Calculated properties

r2SCAN meta-GGA run on V2RhC (11-20) (P63/mmc), 5.7 Å film finished: mean distance to the nearest neighbour = 2.102 Å, distance between the film's outermost nuclei = 4.511 Å, shortest distance between two atoms = 1.963 Å
HISS run on Al2SiS (1 1 0) (I-42d), 15.7 Å film finished: electron affinity = 4.3 eV